rhombohedral K4ZnP2 (R-3m), 300 K; r2SCAN+rVV10; κL along a in a single 100 nm grain: 1.3 W/mK; b-axis κph within one 100 nm crystallite: 1.3 W/mK; lattice thermal conductivity along the c axis within a single 100 nm grain: 1.1 W/mK
tetragonal AgAlGeSe4 (I-4), 300 K; r2SCAN+rVV10; κL along a in a single 100 nm grain: 1.1 W/mK; b-axis κph within one 100 nm crystallite: 1.1 W/mK; lattice thermal conductivity along the c axis within a single 100 nm grain: 1.2 W/mK